compound & symmetry & system & method & average B–O bond length over 3 bonds to the defect B [Å] \\
\hline
MgO & Fm-3m & B on Mg's site next to Ti on Mg's site, charge +1, C1 symmetry & HSE06 at r²SCAN's lattice & 1.398 \\